Calculated properties

[r²SCAN with hybrid band edges] a-Lu0.7Zr0.3O1.65/MoSe2 monolayer stack (remark: a learned potential made the glass; this method failed its lab check): electron barrier = 2.535 eV, hole barrier = 1.491 eV